First-principles data

r²SCAN+rVV10 gives FePd2Cu (P4/mmm) (-0.75% uniaxial strain along [001]) a DOS within ~0.2 eV of EF of 0.575 states/eV per atom, an average Fermi velocity of 4.987 10⁵ m/s, a spin polarisation in the vicinity of the Fermi level of -57.49 %, a largest local magnetic moment (spin contribution) of 3.356 μ_B, a strain energy per atom of 0.121 meV atom⁻¹ and a uniaxial tensile stress (negative in compression) of -0.383 GPa.
r²SCAN+D3(BJ)-ATM+SOC predicts that Zr4CN2 (I-4m2) (on the lattice of Nb4CN2) has a DOS within ~0.2 eV of EF of 0.601 states/eV per atom.